[SCAN] tetragonal SrAuSn₃ (space group I4mm) (remark: doubtful: it includes the strain energy of another functional's geometry): formation energy per atom = -0.54 eV atom⁻¹
[r2SCAN+D3(BJ)] monoclinic C₈H₁₈As₂O₄ (space group C2/m), 2 GPa: mean atomic volume = 9.1 Å³/atom
[r²SCAN] rhombohedral Ag₃AsO₄ (space group R3c), -0.5% uniaxial deformation along [112̄0]: E_strain = 0.047 meV atom⁻¹, axial stress under uniaxial loading (tensile positive) = -0.137 GPa
[LDA] monoclinic Cu₇Sn₃ (space group C2/m): electronic density of states near the Fermi level (within about 0.2 eV) = 0.299 states/eV per atom
[GGA-PBEsol] CdSnAs2 (space group Pmn21): mean atomic volume = 28.3 Å³/atom
[r²SCAN] BiNbO4 (space group Cmcm): ρ = 5.777 g/cm³, average nearest-neighbor distance = 1.925 Å, cell parameter a = 6.240 Å, length of lattice vector b = 9.134 Å, c = 7.380 Å, mean distance d_avg of the 4 nearest atoms from the Nb site = 1.856 Å [experimental value: BiNbO4 (phase not stated): density 7.297 g/cm³ (from XRD lattice parameters)]
[LDA] orthorhombic Rb₂SnSb₂ (space group Ibam): mean atomic volume = 40.4 Å³/atom
[HSE06] monoclinic BaHfBi₂O₈ (space group C2/m): ρ = 7.453 g/cm³, average nearest-neighbor distance = 2.070 Å, cell parameter a = 8.094 Å, length of lattice vector b = 6.593 Å, c = 7.376 Å, cell angle beta (conventional cell) = 102.7 degrees
[r²SCAN] orthorhombic Cs₄Au₂BiP (space group Amm2): CBM effective mass = 0.50 m0
[optPBE-vdW] monoclinic Pd₂BiSbAs₂ (space group P2₁): mean atomic volume = 22.2 Å³/atom
[HSE06+D3] trigonal HfPt₂S₂Se₄ (space group P3m1), (0001)-plane biaxial strain: -2.4%: calculated E_g^dir = 1.792 eV, E_strain = 14.63 meV atom⁻¹, mean in-plane stress σ_∥ (positive = tensile) = -4.442 GPa
[GGA-PBEsol] monoclinic Sc₄ZrS (space group C2/c), 1 GPa: electronic density of states near the Fermi level (within about 0.4 eV) = 1.023 states/eV per atom